{"compound": "TlK2InCl4", "space_group": "P2/m, #10", "method": "PET-OMAD-S (machine-learned potential)", "volume [Å³/atom]": 31}